Simulation summary

Formula	Space group	System	Method	Remark	Result
tetragonal Sc₃Co₂Pd	P4/mmm, No. 123	(110) face, thickness t = 6.7 Å	hybrid DFT (HSE06)	-	electron spin polarization in an energy window around EF 25.99 %; largest local magnetic moment (spin contribution) 1.714 μB
Cu2Ni4Pd	Cm	-	DFT (PBEsol)	-	electron spin polarization in an energy window around EF -45.24 %; largest local magnetic moment (spin contribution) 0.561 μB; enthalpy of mixing ΔH_mix from the C2/m end members Cu₂Pd₅ and Cu₂Ni₅ 20.02 meV per atom
Ti3Pt2PdZn2Al	Amm2	Mn substituting for Ti (site 1 of 2), 11.1% Mn	DFT (r2SCAN)	-	electron spin polarization in an energy window around EF 0.18 %; total magnetization of the cell 0.512 μB; largest local magnetic moment (spin contribution) 4.053 μB
orthorhombic CoPt₃Cu₂	Pmm2, No. 25	(110) face, thickness t = 4.3 Å	hybrid DFT (HSE06)	doubtful	electron spin polarization in an energy window around EF -5.75 %